Calculated properties

According to scalar-relativistic CCSD(T), the Nb + Cd system (two neutral atoms in free space) (lowest-energy spin-unrestricted solution found) (remark: unlike r2SCAN's) has a N↑ − N↓ at 0.9 Å separation of 5 and a N↑ − N↓ at 1.2 Å separation of 5.